Compound & System & Functional & Remark & Result \\
\hline
bare W(100) & one impact of a neutral 8 eV He atom, incident along the normal, on a line that passes 1.65 Å from W at the top and 1.80 Å from W at the top, slab at 0 K, depths below the host's highest atom, negative above it & r2SCAN molecular dynamics & one trajectory, not a mean & kinetic energy of the impinging particle at a simulation time of 0.7 fs 7.93 eV; kinetic energy of the impinging particle at a simulation time of 4 fs 7.74 eV; kinetic energy of the impinging particle at a simulation time of 7.4 fs 7.28 eV; kinetic energy of the impinging particle at a simulation time of 11 fs 6.25 eV; kinetic energy of the impinging particle at a simulation time of 15 fs 4.16 eV; kinetic energy of the impinging particle at a simulation time of 21.4 fs 0.54 eV \\
(100)-oriented Si slab with a 2×1 reconstruction and every dimer atom singly terminated by F & one impact of a neutral 25 eV Ar atom, incident along the normal, on a line that passes 1.31 Å from Si 2.5 Å below the top and 0.63 Å from Si 3.9 Å below the top, slab at 0 K, depths below the host's highest atom, negative above it & r2SCAN molecular dynamics & one trajectory, not a mean & kinetic energy of the impinging particle at a simulation time of 37.4 fs 22.17 eV; kinetic energy of the impinging particle at a simulation time of 43.9 fs 19.30 eV; kinetic energy of the impinging particle at a simulation time of 54.1 fs 12.63 eV; kinetic energy of the impinging particle at a simulation time of 69.5 fs 5.72 eV; kinetic energy of the impinging particle at a simulation time of 215.6 fs 0.16 eV; kinetic energy of the impinging particle at a simulation time of 377.6 fs 0.22 eV \\
clean Pt(111) & one impact of a neutral 6.8 eV Xe atom, 45° off-normal incidence, aimed along a line 1.30 Å from one top-layer Pt atom and 0.93 Å from another, substrate temperature 0 K, depths relative to the highest substrate atom, negative above it & r2SCAN molecular dynamics & one trajectory, not a mean & kinetic energy of the impinging particle at a simulation time of 1.3 fs 6.85 eV; kinetic energy of the impinging particle at a simulation time of 24 fs 6.89 eV; kinetic energy of the impinging particle at a simulation time of 44.4 fs 6.91 eV; kinetic energy of the impinging particle at a simulation time of 64.9 fs 6.82 eV; kinetic energy of the impinging particle at a simulation time of 85.6 fs 6.38 eV; kinetic energy of the impinging particle at a simulation time of 107.5 fs 5.18 eV \\
bare monoclinic HfO2(-111) & one impact of a neutral 25 eV Ar atom, incident along the normal, on a line that passes 0.83 Å from O 1.0 Å below the top and 1.46 Å from Hf 1.5 Å below the top, slab at 0 K, depths below the host's highest atom, negative above it & r2SCAN molecular dynamics & one trajectory, not a mean & kinetic energy of the impinging particle at a simulation time of 1.2 fs 25.03 eV; kinetic energy of the impinging particle at a simulation time of 7.1 fs 24.99 eV; kinetic energy of the impinging particle at a simulation time of 13 fs 24.54 eV; kinetic energy of the impinging particle at a simulation time of 19.1 fs 21.83 eV; kinetic energy of the impinging particle at a simulation time of 25.9 fs 13.45 eV; kinetic energy of the impinging particle at a simulation time of 36.3 fs 2.44 eV \\
clean Cu(111) & one impact of a neutral 5 eV H atom, incident perpendicular to a 0 K slab, targeted 0.1 Å from the uppermost Cu atom, undeflected path passing 0.10 Å from a top Cu atom and 1.36 Å from one 2.1 Å below the top, depths positive below and negative above the uppermost host atom & r2SCAN molecular dynamics & the total energy wasn't well conserved; one trajectory, not a mean; leaves out the loss to the electrons, which may be larger & kinetic energy of the impinging particle at a simulation time of 0.3 fs 5.05 eV; kinetic energy of the impinging particle at a simulation time of 2.2 fs 6.03 eV; kinetic energy of the impinging particle at a simulation time of 4 fs 7.04 eV; kinetic energy of the impinging particle at a simulation time of 6.2 fs 0.23 eV; kinetic energy of the impinging particle at a simulation time of 6.5 fs 0.22 eV; kinetic energy of the impinging particle at a simulation time of 8.5 fs 6.72 eV \\
graphite(0001) & one impact of a neutral 14 eV Ar atom, incident at 60° from the normal, on a line that passes 1.38 Å from C at the top and 1.31 Å from C at the top, slab at 0 K, depths below the host's highest atom, negative above it & r2SCAN molecular dynamics & one trajectory, not a mean & kinetic energy of the impinging particle at a simulation time of 43.9 fs 10.39 eV; kinetic energy of the impinging particle at a simulation time of 51.4 fs 9.78 eV; kinetic energy of the impinging particle at a simulation time of 70.5 fs 9.33 eV; kinetic energy of the impinging particle at a simulation time of 89.8 fs 9.51 eV; kinetic energy of the impinging particle at a simulation time of 118.5 fs 9.52 eV; kinetic energy of the impinging particle at a simulation time of 137.7 fs 9.51 eV \\
structurally rearranged amorphous Si₃N₄ surface bearing NH₂ and NH groups & one impact of a neutral 15 eV Ar atom, normally incident, aimed 1.12 Å from N at depth 4.2 Å and 0.41 Å from Si at depth 5.2 Å, substrate temperature 0 K, depths relative to the highest substrate atom, negative above it & r2SCAN molecular dynamics & the total energy wasn't well conserved; one trajectory, not a mean; a learned potential made the glass & kinetic energy of the impinging particle at a simulation time of 1.3 fs 15.01 eV; kinetic energy of the impinging particle at a simulation time of 8.8 fs 14.96 eV; kinetic energy of the impinging particle at a simulation time of 16.3 fs 14.79 eV; kinetic energy of the impinging particle at a simulation time of 23.8 fs 14.51 eV; kinetic energy of the impinging particle at a simulation time of 31.3 fs 14.22 eV; kinetic energy of the impinging particle at a simulation time of 38.8 fs 13.31 eV \\
rearranged form of amorphous SiO2 with F & one impact of a neutral 15 eV Ar atom, incident along the normal, aimed at a point 0.1 Å from the highest Si atom, on a line that passes 0.89 Å from F 0.8 Å above the top and 0.10 Å from Si 0.4 Å below the top, slab at 0 K, depths below the host's highest atom, negative above it & r2SCAN molecular dynamics & the total energy wasn't well conserved; one trajectory, not a mean; a learned potential made the glass & kinetic energy of the impinging particle at a simulation time of 89.9 fs 1.64 eV; kinetic energy of the impinging particle at a simulation time of 110.9 fs 1.73 eV \\